Simulation summary

HSE predicts that cadmium substituting for carbon in 3C-silicon carbide (+1 charge state with 3 unpaired e⁻) (remark: its small supercell probably lowers the symmetry; from a small supercell, whose images affect the defect strongly) has a distance from Cd to Si (the 4 nearest Si) of 2.30 Å and a stretching force constant between Cd and Si (the 4 nearest Si) of 12.4 eV/Å².